Calculated properties

We ran HSE06 multiphonon and radiative capture coefficients in Shockley-Read-Hall statistics on Ca in 6 nm of Ga19In17N36 and found that its log10 of the SRH recombination lifetime is -6.00 s.